According to DFT-PBEsol, a single Ti adatom at a triangular-microfacet step edge (B step) on the (111) face of Ir (remark: the same calculation in r2SCAN+rVV10 missed its lab check on barriers) has an upper-terrace surface diffusion activation energy, hop mechanism of 0.379 eV, a ledge diffusion barrier, hopping at the foot of the step of 0.356 eV, an activation energy for hopping down over the step edge, starting at the upper edge of 0.641 eV, an Ehrlich–Schwöbel barrier via hopping (saddle-point energy at the step minus that on the terrace) of 0.370 eV, a push-out barrier for step descent, from the upper edge of 0.790 eV and an ES barrier for descent by exchange, E_saddle(step) − E_saddle(terrace) of 0.520 eV.

According to DFT-PBEsol, a single Bi adatom at a B step (with a triangular microfacet) of Ag(111) (remark: the same calculation in r2SCAN+rVV10 missed its lab check on barriers) has an upper-terrace surface diffusion activation energy, hop mechanism of 0.041 eV, a ledge diffusion barrier, hopping at the foot of the step of 0.395 eV, an activation energy for hopping down over the step edge, starting at the upper edge of 0.684 eV, an Ehrlich–Schwöbel barrier via hopping (saddle-point energy at the step minus that on the terrace) of 0.625 eV, a push-out barrier for step descent, from the upper edge of 0.021 eV and an ES barrier for descent by exchange, E_saddle(step) − E_saddle(terrace) of -0.038 eV.

According to r2SCAN+rVV10, Rh/Rh(111), single adatom at an A-type step with alternating Rh and Zn edge atoms (remark: this method missed its lab check on barriers; the slab's magnetism may be an artefact; the added element's arrangement is assumed) has an upper-terrace surface diffusion activation energy, hop mechanism of 0.207 eV.

At the RPBE level, a single Au adatom at a close-packed step of Al(100) (remark: the same calculation in r2SCAN+rVV10 missed its lab check on barriers) shows an upper-terrace surface diffusion activation energy, hop mechanism of 0.652 eV, a ledge diffusion barrier, hopping at the foot of the step of 0.455 eV, an activation energy for hopping down over the step edge, starting at the upper edge of 0.580 eV, an Ehrlich–Schwöbel barrier via hopping (saddle-point energy at the step minus that on the terrace) of -0.040 eV, a push-out barrier for step descent, from the upper edge of 0.631 eV and an ES barrier for descent by exchange, E_saddle(step) − E_saddle(terrace) of 0.011 eV.

According to r2SCAN+rVV10, a single Al adatom at a close-packed step of V(110) (remark: this method missed its lab check on barriers; the program warned about an electronic state) has an upper-terrace surface diffusion activation energy, hop mechanism of 0.205 eV, an activation energy for hopping down over the step edge, starting at the upper edge of 1.116 eV and a push-out barrier for step descent, from the upper edge of 0.236 eV.

At the r2SCAN+rVV10 level, a single Sn adatom at a triangular-microfacet step edge (B step) on the (0001) face of Hf (remark: this method missed its lab check on barriers; the slab's magnetism may be an artefact) shows an upper-terrace surface diffusion activation energy, hop mechanism of 0.209 eV, a ledge diffusion barrier, hopping at the foot of the step of 0.390 eV, an Ehrlich–Schwöbel barrier via hopping (saddle-point energy at the step minus that on the terrace) of 0.790 eV and an ES barrier for descent by exchange, E_saddle(step) − E_saddle(terrace) of -0.046 eV.

At the r2SCAN+rVV10 level, a single Sb adatom at a type-A step edge (square microfacet) of Os(0001) (remark: this method missed its lab check on barriers) shows an upper-terrace surface diffusion activation energy, hop mechanism of 0.252 eV, a ledge diffusion barrier, hopping at the foot of the step of 0.735 eV, an activation energy for hopping down over the step edge, starting at the upper edge of 0.192 eV and an Ehrlich–Schwöbel barrier via hopping (saddle-point energy at the step minus that on the terrace) of -0.114 eV.

According to DFT-PBEsol, a single Sb adatom at a triangular-microfacet step edge (B step) on the (0001) face of Zn (remark: the same calculation in r2SCAN+rVV10 missed its lab check on barriers) has an upper-terrace surface diffusion activation energy, hop mechanism of 0.066 eV.

According to RPBE, a single Au adatom at a close-packed step of Au(100) (remark: the same calculation in r2SCAN+rVV10 missed its lab check on barriers) has an upper-terrace surface diffusion activation energy, hop mechanism of 0.476 eV, a ledge diffusion barrier, hopping at the foot of the step of 0.332 eV, an activation energy for hopping down over the step edge, starting at the upper edge of 0.509 eV, an Ehrlich–Schwöbel barrier via hopping (saddle-point energy at the step minus that on the terrace) of 0.002 eV, a push-out barrier for step descent, from the upper edge of 0.478 eV and an ES barrier for descent by exchange, E_saddle(step) − E_saddle(terrace) of -0.028 eV.